DFT results

compound & system & theory & remark & length of the reacting Si–Cl bond in the transition-state structure [Å] & length of the reacting Hf–O bond in the transition-state structure [Å] & length of the reacting Si–O bond in the transition-state structure [Å] & length of the reacting Hf–Cl bond in the transition-state structure [Å] \\
\hline
hydroxylated monoclinic HfO2(-111), with 2.3 terminal OH and 2.3 bridging OH per nm² & reaction O-[C3H9Si]* + HfCl4 → O-HfCl3* + [C3H9Si]Cl at a full inhibitor layer of (dimethylamino)trimethylsilane (bound by SiMe3(NMe2) + H* → SiC3H9* + C2H7N; 3.1 per nm²), less one molecule per cell,, 1.31 nm² cell & r2SCAN+rVV10 & the reference layer relaxed to a lower form & 2.36 & 1.99 & 2.17 & 2.63 \\